DFT results

- gaseous Sc(SMe)3, name: tris(methanethiolato)scandium: ωB97X-D3(BJ) shortest center-to-ligand Sc-S distance 2.350 Å, largest Sc–S separation between centre and ligand 2.383 Å, θ<sub>min</sub>(S–Sc–S) 116 degrees, widest S–Sc–S angle 124 degrees